trigonal CSi$_2$ (P3m1, no. 156) was studied in PET-OMAD-S (machine-learned potential), where its volume equals 12.7 Å³/atom. orthorhombic ordered Mg$_{0.25}$Cd$_{0.375}$Hg$_{0.375}$Se (P222, no. 16) was studied in PBE, where its volume equals 29.4 Å³/atom.